Calculations on the gas-phase reaction SiH3(Me-amd) → SiH3 + Me-amd (Me-amd: N,N'-dimethylacetamidinato) with a collision-limit estimate on ωB97M-V//PBE0-D3(BJ) (remark: not checked against measurements) yield a log10 of the upper limit to the high-pressure-limit rate constant (s⁻¹) at 200 °C of -23.9, a log10 of the upper limit to the high-pressure-limit rate constant (s⁻¹) at 300 °C of -16.5 and a log10 of the upper limit to the high-pressure-limit rate constant (s⁻¹) at 400 °C of -11.2.